Simulation summary

Compound & Method & Remark & Log10 of the compensating charge per cm³ \\
\hline
WSe$_{2}$:Nb (N_Nb = 10^17.4 cm⁻³, T$_{growth}$ = 650 °C, anion share = 0.3) & VASP (PBEsol with hybrid band edges) & an upper limit & 12 \\
Ga-doped Ge with a doping level of 10^17.9 cm⁻³ and a growth temperature of 750 °C & our DFT code (r2SCAN) & an upper limit & 12 \\
WS$_{2}$:Nb (N_Nb = 10^20.46 cm⁻³, T$_{growth}$ = 1100 °C, anion share = 0.92) & VASP (PBEsol) & an upper limit & 12 \\